Q: What does MACE-MPA-0 (machine-learned potential) give for NaNdBiI (space group P4/mmm)?
A: The lowest zone-centre optic mode frequency (negative when imaginary) is 47.15 cm-1.

Q: What does r²SCAN give for tetragonal YOCl (space group P4/nmm) (+3.38% shear strain between [001] and [100])?
A: The lowest zone-centre optic mode frequency (negative when imaginary) is 97.71 cm-1, the mean clamped-ion dielectric constant is 3.978 and the n_avg (long-wavelength limit, mean over directions) is 1.994.